DFT results

Q: What does transition-state theory on r2SCAN+rVV10 give for the reaction RuCpEt(CO)2 → Ru(C5H5)(CO)2* + Et* (RuCpEt(CO)2 = dicarbonyl(cyclopentadienyl)(ethyl)ruthenium) at a full inhibitor layer of bis(dimethylamino)dimethylsilane (bound by SiMe2(NMe2)2 → SiC4H12N* + C2H6N*; 1.1 per nm²), less one molecule per cell, on pristine (100) surface of TiN (A = 1.78 nm², P = 10 Pa) (remark: not checked against measurements; its electronic state is in doubt; with estimated vibrations)?
A: The Arrhenius activation energy for reaction from the adsorbed state (250 °C) is 0.81 eV, the log10(ν / s⁻¹) of the reaction out of the adsorbed state at 250 °C is 14.8, the lg(k/s⁻¹) for the reaction starting from the adsorbed state, 250 °C is 7.0, the common logarithm of the rate coefficient for the reverse process (per second) at 250 °C is -1.5 and the log10 of the forward turnover frequency in s⁻¹ at 250 °C, neglecting the reverse reaction is 2.9.

Q: What does transition-state theory on rev-vdW-DF2//r2SCAN+rVV10 give for the reaction SiH(NMe2)3 → Si(NMe2)3* + H* (SiH(NMe2)3 = tris(dimethylamino)silane) at a full inhibitor layer of butanethiol (bound by BuSH → C4H9S* + ½ H2; 6.1 per nm²), less one molecule per cell, on clean Cu(111) (A = 1.48 nm², P = 10 Pa) (remark: not checked against measurements; a surface atom is drawn up, over an unknown barrier; from a constrained structure, not a true saddle; with estimated vibrations)?
A: The Arrhenius activation energy for reaction from the adsorbed state (250 °C) is 3.30 eV, the lg(k/s⁻¹) for the reaction starting from the adsorbed state, 250 °C is -19.7 and the log10 of the reaction probability per impingement at T = 250 °C is -34.9.

Q: What does transition-state theory on optB88-vdW//r2SCAN+rVV10 give for the reaction [C7H5O2]* + HfCl4 → Cl* + [C7H5O2]HfCl3* at a full inhibitor layer of benzoic acid (bound by PhCOOH + OH* → C7H5O2* + H2O; 5.0 per nm²) on a-HfO<sub>2</sub> with an OH site density of 6.7 sites/nm² (A = 1.19 nm², P = 10 Pa) (remark: not checked against measurements; from a constrained structure, not a true saddle; one patch of a glass that a learned potential made; with estimated vibrations)?
A: The Arrhenius activation energy for reaction from the adsorbed state (250 °C) is 3.68 eV, the lg(k/s⁻¹) for the reaction starting from the adsorbed state, 250 °C is -24.0 and the log10 of the reaction probability per impingement at T = 250 °C is -36.1.

Task: estimate the transition-state theory on optB88-vdW//r2SCAN+rVV10 result for the reaction O-H* + Hf(NMe2)4 → O-Hf(NMe2)3* + HNMe2 (Hf(NMe2)4 = tetrakis(dimethylamido)hafnium) at a full inhibitor layer of 3-hexyne (bound by hexyne → C6H10*; 0.6 per nm²) on disordered RuO<sub>2</sub> on Ru(0001) with an OH density of 3.8 nm⁻² (ruthenium native-oxide model) (A = 1.57 nm², P = 10 Pa) (remark: not checked against measurements; an unconfirmed saddle; its electronic state is in doubt; one patch of a glass that a learned potential made; with estimated vibrations).
Answer: Arrhenius activation energy for reaction from the adsorbed state (250 °C) 0.64 eV, lg(k/s⁻¹) for the reaction starting from the adsorbed state, 250 °C 6.9, common logarithm of the rate coefficient for the reverse process (per second) at 250 °C 4.1 and log10 of the reaction probability per impingement at T = 250 °C 0.0